Calculated properties

Q: What does harmonic transition-state theory on optB88-vdW//rev-vdW-DF2 give for the reaction CH3CH(CH3)OH* → CH3C(CH3)OH* + H* on Rh(111) precovered with 1.9 (MeCp) per nm² (1.57 nm² cell) (remark: the same calculation in rev-vdW-DF2 missed its lab check on clean surfaces' barriers; may be too fast, as any rise to the separated fragments isn't counted)?
A: The log10 kf(200 °C) in s⁻¹ is 5.1, the log10 kf(300 °C) in s⁻¹ is 6.4 and the log10 kf(400 °C) in s⁻¹ is 7.4.